Simulation summary

Compound; Space group; Case; Method; Remark; Result
diamond cubic Si; Fd-3m; interstitial Si (Si_i), charge -1, C2v symmetry, local vibrational mode: the only one, mainly a stretch of Si-Si; PBEsol at r²SCAN's lattice; -; harmonic wavenumber (64-site cell, one k-point) 527 cm-1
amorphous SiO2 with 4.1 Si-CH3 per nm²; -; "band of the rock of CH3 bonded to Si (mixed with the motion of the slab's own bonds; the higher in wavenumber of 2 such; 11 modes per cell), A_cell = 1.5 nm²"; PBEsol; "such values missed their lab check in r2SCAN+rVV10; one small patch, and a learned potential made the glass; less sure, as it couples to atoms that were held"; harmonic wavenumber (intensity-weighted mean) 787 cm-1